compound  symmetry  theory  result
YMg<sub>9</sub>Ag<sub>3</sub>  C2/m, monoclinic  r2SCAN meta-GGA  average atomic basin volume of yttrium from Bader analysis 21.6 Å^3; average atomic basin volume of magnesium from Bader analysis 11.7 Å^3; average atomic basin volume of silver from Bader analysis 49.6 Å^3
Cs2KBiF6  No. 225  r2SCAN meta-GGA  average atomic basin volume of cesium from Bader analysis 38.1 Å^3; average atomic basin volume of potassium from Bader analysis 18.1 Å^3; average atomic basin volume of bismuth from Bader analysis 17.0 Å^3; average atomic basin volume of fluorine from Bader analysis 18.2 Å^3
La<sub>2</sub>MgMoO<sub>6</sub>  P2<sub>1</sub>/c, monoclinic  r²SCAN+U  average atomic basin volume of lanthanum from Bader analysis 17.7 Å^3; average atomic basin volume of magnesium from Bader analysis 4.5 Å^3; average atomic basin volume of molybdenum from Bader analysis 10.2 Å^3; average atomic basin volume of oxygen from Bader analysis 12.9 Å^3
NbFeAl  Imma, orthorhombic  r2SCAN meta-GGA  average atomic basin volume of niobium from Bader analysis 16.4 Å^3; average atomic basin volume of iron from Bader analysis 17.9 Å^3; average atomic basin volume of aluminum from Bader analysis 9.3 Å^3
Na<sub>3</sub>Mn(BO<sub>3</sub>)(PO<sub>4</sub>)  P2<sub>1</sub>/m, monoclinic  r²SCAN+U  average atomic basin volume of sodium from Bader analysis 8.7 Å^3; average atomic basin volume of manganese from Bader analysis 8.3 Å^3; average atomic basin volume of boron from Bader analysis 1.8 Å^3; average atomic basin volume of phosphorus from Bader analysis 2.8 Å^3; average atomic basin volume of oxygen from Bader analysis 16.4 Å^3
Ti2Ni3PdAl2  P-4m2  r2SCAN meta-GGA  average atomic basin volume of titanium from Bader analysis 9.5 Å^3; average atomic basin volume of nickel from Bader analysis 16.6 Å^3; average atomic basin volume of palladium from Bader analysis 21.1 Å^3; average atomic basin volume of aluminum from Bader analysis 7.6 Å^3
RbLiSeCl<sub>6</sub>  P312, trigonal  r²SCAN+rVV10  average atomic basin volume of rubidium from Bader analysis 28.5 Å^3; average atomic basin volume of lithium from Bader analysis 3.5 Å^3; average atomic basin volume of selenium from Bader analysis 13.5 Å^3; average atomic basin volume of chlorine from Bader analysis 31.8 Å^3
RbRa<sub>2</sub>BiO<sub>5</sub>  Immm, orthorhombic  r2SCAN meta-GGA  average atomic basin volume of rubidium from Bader analysis 27.6 Å^3; average atomic basin volume of radium from Bader analysis 28.7 Å^3; average atomic basin volume of bismuth from Bader analysis 12.8 Å^3; average atomic basin volume of oxygen from Bader analysis 16.6 Å^3
Y<sub>3</sub>Rh<sub>2</sub>AuZn<sub>3</sub>  P-62m, hexagonal  r2SCAN meta-GGA  average atomic basin volume of yttrium from Bader analysis 15.2 Å^3; average atomic basin volume of rhodium from Bader analysis 25.8 Å^3; average atomic basin volume of gold from Bader analysis 25.5 Å^3; average atomic basin volume of zinc from Bader analysis 17.1 Å^3
MoRuP  P-62m, hexagonal  r2SCAN meta-GGA  average atomic basin volume of molybdenum from Bader analysis 13.5 Å^3; average atomic basin volume of ruthenium from Bader analysis 14.1 Å^3; average atomic basin volume of phosphorus from Bader analysis 13.1 Å^3
Sr<sub>2</sub>Ir<sub>3</sub>CuSn<sub>4</sub>  P-4m2, tetragonal  r2SCAN meta-GGA  average atomic basin volume of strontium from Bader analysis 18.8 Å^3; average atomic basin volume of iridium from Bader analysis 27.7 Å^3; average atomic basin volume of copper from Bader analysis 17.2 Å^3; average atomic basin volume of tin from Bader analysis 21.6 Å^3
Y<sub>3</sub>Mg<sub>3</sub>PtAu<sub>2</sub>  P-62m, hexagonal  r2SCAN meta-GGA  average atomic basin volume of yttrium from Bader analysis 16.9 Å^3; average atomic basin volume of magnesium from Bader analysis 7.5 Å^3; average atomic basin volume of platinum from Bader analysis 45.8 Å^3; average atomic basin volume of gold from Bader analysis 40.4 Å^3
CeHf<sub>3</sub>O<sub>8</sub>  P1, triclinic  r2SCAN meta-GGA  average atomic basin volume of cerium from Bader analysis 14.6 Å^3; average atomic basin volume of hafnium from Bader analysis 9.9 Å^3; average atomic basin volume of oxygen from Bader analysis 12.1 Å^3
Ba<sub>4</sub>Bi<sub>3</sub>FeO<sub>12</sub>  Im-3m, cubic  r²SCAN+U  average atomic basin volume of barium from Bader analysis 23.2 Å^3; average atomic basin volume of bismuth from Bader analysis 13.2 Å^3; average atomic basin volume of iron from Bader analysis 8.0 Å^3; average atomic basin volume of oxygen from Bader analysis 14.0 Å^3
V2Ni4Pt3  C2/m  r2SCAN meta-GGA  average atomic basin volume of vanadium from Bader analysis 9.0 Å^3; average atomic basin volume of nickel from Bader analysis 11.0 Å^3; average atomic basin volume of platinum from Bader analysis 17.1 Å^3
AlCrTe<sub>4</sub>  P2/m, monoclinic  r²SCAN+rVV10  average atomic basin volume of aluminum from Bader analysis 7.7 Å^3; average atomic basin volume of chromium from Bader analysis 11.9 Å^3; average atomic basin volume of tellurium from Bader analysis 35.8 Å^3
C14H10BrMnN2O3S  P-1  r²SCAN+rVV10  average atomic basin volume of bromine from Bader analysis 39.5 Å^3
NaCdZn<sub>2</sub>F<sub>7</sub>  Imma, orthorhombic  r2SCAN meta-GGA  average atomic basin volume of sodium from Bader analysis 8.5 Å^3; average atomic basin volume of cadmium from Bader analysis 14.2 Å^3; average atomic basin volume of zinc from Bader analysis 8.7 Å^3; average atomic basin volume of fluorine from Bader analysis 13.8 Å^3
FrSb<sub>2</sub>  C2/m, monoclinic  r²SCAN+rVV10  average atomic basin volume of francium from Bader analysis 46.1 Å^3; average atomic basin volume of antimony from Bader analysis 43.6 Å^3
AcNi3Cu2  P6/mmm  r2SCAN meta-GGA  average atomic basin volume of actinium from Bader analysis 22.1 Å^3; average atomic basin volume of nickel from Bader analysis 14.1 Å^3; average atomic basin volume of copper from Bader analysis 13.0 Å^3
La<sub>3</sub>Ga<sub>4</sub>Si<sub>6</sub>  P-3m1, trigonal  r2SCAN meta-GGA  average atomic basin volume of lanthanum from Bader analysis 23.0 Å^3; average atomic basin volume of gallium from Bader analysis 18.3 Å^3; average atomic basin volume of silicon from Bader analysis 23.4 Å^3
Tl<sub>2</sub>Hg<sub>2</sub>ZrCl<sub>6</sub>  C2/m, monoclinic  r²SCAN+rVV10  average atomic basin volume of thallium from Bader analysis 30.1 Å^3; average atomic basin volume of mercury from Bader analysis 36.1 Å^3; average atomic basin volume of zirconium from Bader analysis 11.6 Å^3; average atomic basin volume of chlorine from Bader analysis 29.7 Å^3
La2ZnCoO6  R-3  r²SCAN+U  average atomic basin volume of lanthanum from Bader analysis 17.2 Å^3; average atomic basin volume of zinc from Bader analysis 7.8 Å^3; average atomic basin volume of cobalt from Bader analysis 6.5 Å^3; average atomic basin volume of oxygen from Bader analysis 11.2 Å^3
Sr<sub>2</sub>Pd<sub>3</sub>AlSn<sub>4</sub>  P-4m2, tetragonal  r2SCAN meta-GGA  average atomic basin volume of strontium from Bader analysis 19.6 Å^3; average atomic basin volume of palladium from Bader analysis 24.6 Å^3; average atomic basin volume of aluminum from Bader analysis 14.0 Å^3; average atomic basin volume of tin from Bader analysis 26.9 Å^3
C<sub>7</sub>H<sub>11</sub>KO<sub>9</sub>S  P-1, triclinic  r²SCAN+rVV10  average atomic basin volume of potassium from Bader analysis 18.8 Å^3; average atomic basin volume of hydrogen from Bader analysis 3.0 Å^3; average atomic basin volume of carbon from Bader analysis 9.5 Å^3; average atomic basin volume of oxygen from Bader analysis 17.2 Å^3; average atomic basin volume of sulfur from Bader analysis 5.1 Å^3
Ac2Mg6Si3  P-62m  r2SCAN meta-GGA  average atomic basin volume of actinium from Bader analysis 28.6 Å^3; average atomic basin volume of magnesium from Bader analysis 9.3 Å^3; average atomic basin volume of silicon from Bader analysis 43.4 Å^3
La<sub>3</sub>RuTe  Pnma, orthorhombic  r²SCAN+rVV10  average atomic basin volume of lanthanum from Bader analysis 26.1 Å^3; average atomic basin volume of ruthenium from Bader analysis 31.6 Å^3; average atomic basin volume of tellurium from Bader analysis 40.8 Å^3
Ca<sub>2</sub>Au<sub>5</sub>Ge<sub>3</sub>  Ibam, orthorhombic  r2SCAN meta-GGA  average atomic basin volume of calcium from Bader analysis 14.4 Å^3; average atomic basin volume of gold from Bader analysis 24.7 Å^3; average atomic basin volume of germanium from Bader analysis 18.0 Å^3
LiEuPSe4  Ama2  r²SCAN+rVV10  average atomic basin volume of lithium from Bader analysis 4.0 Å^3; average atomic basin volume of europium from Bader analysis 21.5 Å^3; average atomic basin volume of phosphorus from Bader analysis 14.6 Å^3; average atomic basin volume of selenium from Bader analysis 33.8 Å^3
Gd4Zn5Ge6  Cmc21  r2SCAN meta-GGA  average atomic basin volume of gadolinium from Bader analysis 18.2 Å^3; average atomic basin volume of zinc from Bader analysis 16.0 Å^3; average atomic basin volume of germanium from Bader analysis 25.1 Å^3
La<sub>2</sub>MgPd<sub>4</sub>Al<sub>3</sub>  P-4m2, tetragonal  r2SCAN meta-GGA  average atomic basin volume of lanthanum from Bader analysis 22.7 Å^3; average atomic basin volume of magnesium from Bader analysis 6.7 Å^3; average atomic basin volume of palladium from Bader analysis 29.3 Å^3; average atomic basin volume of aluminum from Bader analysis 10.9 Å^3
SrSnV2O8  P-3m1  r2SCAN meta-GGA  average atomic basin volume of strontium from Bader analysis 17.7 Å^3; average atomic basin volume of tin from Bader analysis 9.8 Å^3; average atomic basin volume of vanadium from Bader analysis 7.6 Å^3; average atomic basin volume of oxygen from Bader analysis 17.1 Å^3